crystal	space group	case	functional	remark	result
H1 N2 P1	#19	(100)-oriented surface, 9.3 Å slab	WC	-	EA 3.6 eV
Nb3Rh	Pm-3n	Zr substituting for Nb, 1 in 24	DFT-HSE06	-	energy of substitution 0.0 eV
Mo1 Nb2 W1	#225	(110)-oriented surface, 9.0 Å slab	DFT-HSE06	doubtful: it includes the strain energy of another functional's geometry	E<sub>surf</sub> 2.9 J m-2
Al1 In3 P3 Sb1	#8	Sb-site Sn, substituted fraction x = 1/4	DFT-r2SCAN	-	a-axis lattice constant 15.60 Å; b-axis lattice constant 4.186 Å; c-axis length 7.314 Å; mean dopant–neighbour distance over the 4 closest atoms 2.700 Å; relative change in volume per atom 0.057 %
Co1 Ir1	#164	(10-11)-oriented surface, 8.8 Å slab	DFT-PBEsol	-	near-Fermi-level density of states (DOS, window half-width ≈ 0.2 eV) 1.214 states/eV per atom; spin polarization near E<sub>F</sub> -12.52 %; largest atomic spin magnetic moment 1.893 μ_B
Ba1 Ca3 Ge2	#26	(010)-oriented surface, 9.0 Å slab	DFT-HSE06	-	EA 2.4 eV
Mg2 Rh1	#140	Mg-site Cd, substituted fraction x = 1/16	DFT-HSE06	-	energy of substitution 0.3 eV
AlB2-type NbB<sub>2</sub>	-	-	TM	-	near-Fermi-level density of states (DOS, window half-width ≈ 0.4 eV) 0.328 states/eV per atom